r²SCAN+rVV10 with HSE06 band edges gives the point defect Zn(Cd) in wurtzite CdS [P63mc] an only stable charge state of 0.00 e.

r²SCAN with HSE06 band edges gives interstitial Na in α-Si3N4 [P31c] (remark: the carriers may be the host's own; a lower state may be missing; a further charge may be stable) an only stable charge state of 1 e.